First-principles data

We ran DFT-PBEsol on Hf₃ZrPd₂ [P4mm] and found that its resistivity at 300 K is 18.4 μΩ cm.
When Ba₂AlNbO₆ [Fm-3m] is calculated with DFT-PBEsol, the theoretical band gap is 3.09 eV.
When PdPtNi₂GeSi [P4mm] (-1.6% [110] uniaxial strain) is calculated with DFT-r2SCAN, the volume is 13.0 Å³/atom.
When L12 NbZn₃ is calculated with RPA@r2SCAN, the formation energy is -0.20 eV/atom.
When CaCrMnP2 [I-4m2] (+3% biaxial strain in the (100) plane) is calculated with DFT-r2SCAN (remark: doubtful), the energy relative to the unstrained cell is 12.62 meV/atom and the mean in-plane stress, positive in tension is 4.016 GPa.
We ran DFT-r2SCAN on BaLa₂SnO₆ [R3] (fixed SrLa₂SnO₆ cell) (remark: without LO-TO splitting) and found that its highest zone-center phonon is 620 cm-1.
When AuCu₂Sn [Amm2] is calculated with DFT-PBEsol, the formation energy is -0.02 eV/atom.
When 4H-SiC is calculated with PBEsol on HSE06 bands + spin-orbit coupling, the electron mobility at 300 K (mean over directions) is 1239 cm²/(V s), the electron mobility at 300 K (in the basal plane) is 1170 cm²/(V s), the electron mobility at 300 K (along c) is 1376 cm²/(V s), the electron mobility at 300 K (along the stress) is 1170 cm²/(V s), the electron mobility at 300 K (across the stress, on average) is 1273 cm²/(V s) and the hole mobility at 300 K (mean over directions) is 126.4 cm²/(V s). In the lab, it shows an electron mobility of 400 cm²/(V s) (4H, 1e+18 carriers per cm³, approximate value), an electron mobility of 1000 cm²/(V s) (4H, in the basal plane), an electron mobility of 1000 cm²/(V s) (4H, along c, 298 K, light doping, 1e14 cm-3) and a hole mobility of 120 cm²/(V s) (4H, 300 K).